Computed values

DFT-r2SCAN gives IrO2 (I41/amd, #141) a net moment of 0.00 μB/atom.
DFT-r2SCAN predicts that Ca5GeP2 (P21/c) has an energy of formation of -1.07 eV/atom.